We ran mBJ on clinoenstatite (MgSiO3) (P21/c, #14) (-1.6% biaxial strain in the (010) plane) and found that its mean electron mass is 0.50 electron masses. We ran r2SCAN+D3(BJ) on Ge1 N4 Sn2 (P21/m, #11) and found that its mean electron mass is 0.15 electron masses. When Al2 Mg1 O6 Sn1 (R32, #155) (at 12 GPa) is calculated with SCAN, the mean electron mass is 0.38 electron masses. We ran DFT (r2SCAN) on O5 Ti1 W1 (Pmc21, #26) (remark: doubtful) and found that its mean electron mass is 1.51 electron masses.